Calculated properties

CsK$_2$Bi$_2$Ta$_3$O$_{12}$ in R$\bar{3}$m; r²SCAN; E$_f$: -2.40 eV/atom
RbHfON in P4/nmm; r2SCAN+rVV10; E$_f$: -2.23 eV/atom
Mo$_3$Ge$_2$N$_2$ in P$\bar{6}$m2; r²SCAN; E$_f$: -0.18 eV/atom
CsSc$_3$S$_5$ in P2$_1$/m; r2SCAN+rVV10; E$_f$: -2.17 eV/atom
BaCoAl$_4$ in Pmma; r²SCAN; E$_f$: -0.34 eV/atom
Ta$_3$W$_{14}$In$_2$Se in Amm2; r²SCAN; E$_f$: -0.04 eV/atom
Hf5In2B8 in P-3m1; r²SCAN; E$_f$: -0.87 eV/atom
beryllium aluminate in Imma; r²SCAN; E$_f$: -3.15 eV/atom; vs measured: BeAl2O4 (chrysoberyl, Pnma): formation enthalpy -2298.5 kJ/mol (298 K)